Computed values

crystal, space group, system, functional, result
titanium dioxide-II, "Pbcn, No. 60", "-1.5% (001) biaxial strain, out-of-plane dimension fixed", r2SCAN, "energy relative to the unstrained cell 7.599 meV/atom; mean in-plane stress, positive in tension -8.247 GPa"
rhombohedral cadmium zinc indium oxide CdZn2In2O6, "R3m, No. 160", -3% isotropic strain within the (11-20) plane, r2SCAN+D3(BJ)-ATM, "energy relative to the unstrained cell 12.54 meV/atom; mean in-plane stress, positive in tension -4.845 GPa"
hexagonal ordered GaTe0.5S0.5, "P6_3mc, No. 186", "+2.4% (0001) biaxial strain, out-of-plane dimension fixed", MACE-MPA-0+D3(BJ) (machine-learned potential), "energy relative to the unstrained cell 7.757 meV/atom; mean in-plane stress, positive in tension 1.932 GPa"
rhombohedral AsCl6K2Tl, "R3, No. 146", +1.6% isotropic strain within the (11-20) plane, r2SCAN, "energy relative to the unstrained cell 0.947 meV/atom; mean in-plane stress, positive in tension 0.294 GPa"
AlGa2NAs2, Imm2, +0.75% uniaxial strain along [100], r2SCAN+D3(BJ)-ATM, "energy relative to the unstrained cell 0.542 meV/atom; uniaxial stress, positive in tension 1.291 GPa"
wurtzite-derived N3PZn2, -, +2% uniaxial strain parallel to [100], PET-OMat-S (machine-learned potential), "energy relative to the unstrained cell 3.242 meV/atom; uniaxial stress, positive in tension 4.827 GPa"
tetragonal calcium cobalt silicide CaCo2Si2, "I4/mmm, No. 139", +1.2% isotropic strain within the (001) plane, PET-MAD-S 1.6 (machine-learned potential), "energy relative to the unstrained cell 3.180 meV/atom; mean in-plane stress, positive in tension 2.827 GPa"
zinc-blende beryllium sulfide, -, "+2% (111) biaxial strain, out-of-plane dimension fixed", r2SCAN, "energy relative to the unstrained cell 8.455 meV/atom; mean in-plane stress, positive in tension 4.624 GPa"
cubic francium silver gallium fluoride Fr2AgGaF6, "Fm-3m, No. 225", +1.5% isotropic strain within the (111) plane, optB86b-vdW, "energy relative to the unstrained cell 1.346 meV/atom; mean in-plane stress, positive in tension 1.060 GPa"
monoclinic CsHg2RbS4Tl2, "P2, No. 3", "+1% (001) biaxial strain, out-of-plane dimension fixed", PET-OMat-S (machine-learned potential), "energy relative to the unstrained cell 0.345 meV/atom; mean in-plane stress, positive in tension 0.137 GPa"
rhombohedral CdMgSSe, "R3m, No. 160", +0.75% isotropic strain within the (0001) plane, r2SCAN, "energy relative to the unstrained cell 0.858 meV/atom; mean in-plane stress, positive in tension 0.707 GPa"
BeZnSe2, R3m, +2% uniaxial strain along [0001], MACE-MPA-0 (machine-learned potential), "energy relative to the unstrained cell 2.949 meV/atom; uniaxial stress, positive in tension 2.274 GPa"